With DFT-r2SCAN, we obtain for LiLa3TiO7 [P21] a formation energy of -3.46 eV/atom.
Calculations on Li2MgCdHfO5 [C2] with DFT-HSE06 yield a calculated band-gap energy of 4.94 eV.